{"formula": "monoclinic PdTeI₂", "sg": "P2₁/m", "case": "[100]–[010] shear strain: +2.25%", "xc": "r2SCAN+D3(BJ)", "energy difference ΔE with respect to the unstrained lattice [meV per atom]": 0.760, "τ_shear [GPa]": 0.359}
{"formula": "monoclinic Cd₃Hg₂ZnTe₆", "sg": "Cm", "case": "biaxially strained by +3% in the (001) plane", "xc": "Stillinger-Weber (force field)", "energy difference ΔE with respect to the unstrained lattice [meV per atom]": 13.59, "avg. in-plane stress (+ = tension) [GPa]": 2.163}
{"formula": "tetragonal NaCaIrH₆", "sg": "P4/nmm", "case": "+1.6% biaxial strain parallel to (001), zero out-of-plane strain", "xc": "r2SCAN meta-GGA", "energy difference ΔE with respect to the unstrained lattice [meV per atom]": 1.588, "avg. in-plane stress (+ = tension) [GPa]": 1.679}
{"formula": "B20 PtAl", "case": "+0.5% [110] uniaxial strain", "xc": "MEAM (force field)", "energy difference ΔE with respect to the unstrained lattice [meV per atom]": 0.197, "σ (uniaxial, tension positive) [GPa]": 0.859}